DFT results

We ran HSE06 on F on O's site next to a vacancy of Zn in wurtzite ZnO (P63mc) (charge +1, spin 1, about Cs symmetry, nucleus: F with 3 Zn at 2.05 to 2.06 Å, part of the defect, 3.61 Å from the atom with the most spin) (remark: in a test radical the isotropic part was over 25% off the all-electron value) and found that its isotropic part of the fluorine-19 hyperfine coupling is -0.79 MHz and its anisotropic hf coupling A_aniso of ¹⁹F (A∥ = A_iso + 2A_aniso) is 1.53 MHz.
We ran r2SCAN on HSE06 geometries on the F_O-V_N complex in Si2N2O (disilicon dinitride oxide) (Cmc2_1, No. 36) (charge -1, spin 1/2, about C1 symmetry, nucleus: F with 1 Si at 1.68 Å, part of the defect, 1.68 Å from the atom with the most spin) (remark: in a test radical the isotropic part was over 25% off the all-electron value) and found that its isotropic part of the fluorine-19 hyperfine coupling is 103 MHz and its anisotropic hf coupling A_aniso of ¹⁹F (A∥ = A_iso + 2A_aniso) is 25.7 MHz.
We ran PBEsol on HSE06 geometries on the B_C-F_i complex in 4H-silicon carbide (4H polytype, charge +1, spin 1/2, on the quasi-cubic site of C, about Cs symmetry, nucleus: F with 1 B at 1.43 Å and 1 Si at 1.68 Å, part of the defect, 1.43 Å from the atom with the most spin) (remark: in a test radical the isotropic part was over 25% off the all-electron value) and found that its isotropic part of the fluorine-19 hyperfine coupling is 100 MHz and its anisotropic hf coupling A_aniso of ¹⁹F (A∥ = A_iso + 2A_aniso) is 62.7 MHz.
When the F_O-N_O complex in baddeleyite-type hafnium oxide (charge -1, spin 1/2, on the O site with 4 Hf at a mean 2.20 Å and the O site with 3 Hf at a mean 2.08 Å, about C1 symmetry, nucleus: F with 3 Hf at 2.17 to 2.29 Å, part of the defect, 2.17 Å from the atom with the most spin) is calculated with PBEsol on HSE06 geometries (remark: in a test radical the isotropic part was over 25% off the all-electron value), the isotropic part of the fluorine-19 hyperfine coupling is 11.7 MHz and the anisotropic hf coupling A_aniso of ¹⁹F (A∥ = A_iso + 2A_aniso) is 6.06 MHz.
We ran DD-PBE0 on HSE06 geometries on the F_O-V_O complex in monoclinic zirconia (charge 0, spin 1/2, on the O site with 4 Zr at a mean 2.21 Å and the O site with 3 Zr at a mean 2.09 Å, about C1 symmetry, nucleus: F with 3 Zr at 2.14 to 2.27 Å, part of the defect, 2.23 Å from the atom with the most spin) and found that its isotropic part of the fluorine-19 hyperfine coupling is 14.7 MHz, its anisotropic hf coupling A_aniso of ¹⁹F (A∥ = A_iso + 2A_aniso) is 19.6 MHz and its net unpaired spin inside the atomic Voronoi polyhedron is 0.042 electrons.
When the Al_Ga-F_i complex in InGaZnO4 (IGZO) (P2/m, No. 10) (Ga and Zn ordered in rows, charge 0, spin 1/2, about C1 symmetry, nucleus: F with 1 Al at 1.78 Å and 2 Zn at 1.97 to 2.13 Å, part of the defect, 2.18 Å from the atom with the most spin) is calculated with PBEsol on HSE06 geometries (remark: in a test radical the isotropic part was over 25% off the all-electron value), the isotropic part of the fluorine-19 hyperfine coupling is 24.1 MHz and the anisotropic hf coupling A_aniso of ¹⁹F (A∥ = A_iso + 2A_aniso) is 107 MHz.
When the P_N-F_i complex in wurtzite gallium nitride (charge 0, spin 1/2, about Cs symmetry, nucleus: F with 1 P at 2.07 Å, 3 Ga at 2.08 to 2.11 Å and 2 N at 2.36 Å, part of the defect, 2.07 Å from the atom with the most spin) is calculated with r2SCAN on HSE06 geometries (remark: this charge is never the stable one; in a test radical the isotropic part was over 25% off the all-electron value), the isotropic part of the fluorine-19 hyperfine coupling is 583 MHz and the anisotropic hf coupling A_aniso of ¹⁹F (A∥ = A_iso + 2A_aniso) is 252 MHz.
We ran HSE06 on the As_Si-F_O complex in alpha-quartz silica (charge +1, spin 1/2, about C1 symmetry, nucleus: F with 1 Si at 1.58 Å, part of the defect, 2.97 Å from the atom with the most spin) (remark: this charge is never the stable one; in a test radical the isotropic part was over 25% off the all-electron value) and found that its isotropic part of the fluorine-19 hyperfine coupling is 9.47 MHz and its anisotropic hf coupling A_aniso of ¹⁹F (A∥ = A_iso + 2A_aniso) is 2.40 MHz.
When a F_C center in cubic diamond (carbon) (charge -1, spin 1, about C3v symmetry, nucleus: F with 1 C at 1.33 Å, part of the defect, 2.02 Å from the atom with the most spin) is calculated with DD-PBE0 on HSE06 geometries, the isotropic part of the fluorine-19 hyperfine coupling is -70.5 MHz, the anisotropic hf coupling A_aniso of ¹⁹F (A∥ = A_iso + 2A_aniso) is -50.2 MHz and the net unpaired spin inside the atomic Voronoi polyhedron is 0.129 electrons.
We ran HSE06 on a F_O center in hexagonal lanthanum oxide (charge 0, spin 1/2, on the O site with 6 La at a mean 2.73 Å, about C3v symmetry, nucleus: F with 6 La at 2.79 to 2.84 Å and 6 O at 3.08 to 3.11 Å, part of the defect, 5.04 Å from the atom with the most spin) (remark: this charge is never the stable one; the defect's images may have set the spin's place; in a test radical the isotropic part was over 25% off the all-electron value) and found that its isotropic part of the fluorine-19 hyperfine coupling is 0.52 MHz and its anisotropic hf coupling A_aniso of ¹⁹F (A∥ = A_iso + 2A_aniso) is 3.73 MHz.
We ran PBEsol on HSE06 geometries on the F_O-V_Ga complex in beta-gallium oxide (C2/m, No. 12) (charge 0, spin 1, on the Ga site with 4 O at a mean 1.84 Å and the O site with 3 Ga at a mean 1.91 Å, about C1 symmetry, nucleus: F with 2 Ga at 1.95 to 1.97 Å, part of the defect, 6.33 Å from the atom with the most spin) (remark: in a test radical the isotropic part was over 25% off the all-electron value) and found that its isotropic part of the fluorine-19 hyperfine coupling is -0.11 MHz and its anisotropic hf coupling A_aniso of ¹⁹F (A∥ = A_iso + 2A_aniso) is 1.10 MHz.
When a F_O center in HfZrO4 (HZO) (Pc, No. 7) (polar orthorhombic phase, Hf and Zr in alternate (001) planes, charge 0, spin 1/2, on the O site with 1 Hf and 2 Zr at a mean 2.11 Å, about C1 symmetry, nucleus: F with 2 Zr at 2.20 to 2.30 Å, 1 Hf at 2.23 Å and 1 O at 2.47 Å, part of the defect, 2.2 Å from the atom with the most spin) is calculated with DD-PBE0 on HSE06 geometries, the isotropic part of the fluorine-19 hyperfine coupling is -2.96 MHz, the anisotropic hf coupling A_aniso of ¹⁹F (A∥ = A_iso + 2A_aniso) is 7.34 MHz and the net unpaired spin inside the atomic Voronoi polyhedron is 0.017 electrons.